Calculations on Si on Y's site next to a vacancy of O in cubic Y2O3 (Ia-3) (charge +2, C1 symmetry, atom: the defect's Si, with 4 O as neighbours) with DFT-r2SCAN yield an Einstein frequency along the stiffest axis (all other atoms fixed) of 600 cm^-1, an Einstein wavenumber along the intermediate principal axis (all other atoms fixed) of 581 cm^-1 and an Einstein wavenumber along the softest principal axis (all other atoms fixed) of 555 cm^-1.
With RPBE//rev-vdW-DF2, we obtain for the reaction RuCl2(CO)3* → RuCl(CO)3* + Cl* on Ru/Si-terminated CsCl-type RuSi(110) precovered with 14.4 Si per nm² (0.97 nm² cell) (remark: the surface itself rearranges) an Ea from the adsorbed reactant of 0.54 eV, an Ea,app (from the gas-phase reactant) of -0.49 eV and a ΔΔE_TS (covered − clean, each vs. gas phase) of 0.50 eV.